Compound  Symmetry  Method  Result
Mn₂CrAl  P4/mmm, #123  r²SCAN  CIELAB lightness L* 74; CIELAB red-green coordinate a* 0.00; b* value -1; chroma in the CIE L*a*b* colour space 1
Cs₂Cu₃PdF₁₂  R3̄m, #166  r²SCAN+U  closest Cu–F contact distance 1.90 angstrom; closest Pd–F contact distance 1.92 angstrom; closest Cs–F contact distance 3.09 angstrom
YScSn₂  Pmc2₁, #26  r²SCAN  unscreened Drude ħω_p 3.31 eV; minimum principal-axis bare plasma energy ħω_p,min 1.83 eV; lowest plasmon excitation energy 13.95 eV; fraction of incident sunlight absorbed by an opaque specimen 51 %; luminous transmittance T_lum for a 10 nm thin film 28 %; energy width ΔE of the hyperbolic window 0.20 eV
YAgIn  Pnma, #62  r²SCAN  principal component of the electric field gradient at the yttrium site -2.47 ×10²¹ V/m²; η_Q(Y) 0.35; principal component of the electric field gradient at the silver site 6.44 ×10²¹ V/m²; η_Q(Ag) 0.04; principal component of the electric field gradient at the indium site 12.4 ×10²¹ V/m²; η_Q(In) 0.00
C₉H₅O₅Re  P1̄, #2  r²SCAN+rVV10 shifted to the HSE06 gap  photon energy hν at the 1 per micron onset of direct absorption 4.35 eV; calculated absorption threshold measured from the band-gap energy 0.05 eV; photon energy hν at the 10 per micron onset of direct absorption 4.38 eV; absorption coefficient at 589 nm from direct transitions 0.00 per μm; η_max of an ideal 0.5 μm thick solar cell (direct transitions only) 0.0 %
Sc₆SbTe₂  Pnma, #62  r²SCAN  N(E_F) 0.70 per eV per atom
Ti₃Co₂Ni  P3̄m1, #164  r²SCAN  closest Ti–Co contact distance 2.58 angstrom; closest Ti–Ni contact distance 2.58 angstrom
Ba₅In₂Al₂IrO₁₃Cl  P6₃/mmc, #194  r²SCAN  hole eff. mass (ab plane) 18 m0